Computed values

## Al vacancy near the interface of pseudomorphic Al₀.₂₅Ga₀.₇₅N on GaN(0001), GaN (000-1) N-face against Al₀.₂₅Ga₀.₇₅N, interface 2, 6.1 Å into Al₀.₂₅Ga₀.₇₅N, site bonded to 4 N
HSE06 results
remark: one site in one model; the defect moves or rebonds away from this site; this method missed its lab check
isotropic N-14 hyperfine coupling constant of the atom with the largest spin density, charge state +4: 33.4 MHz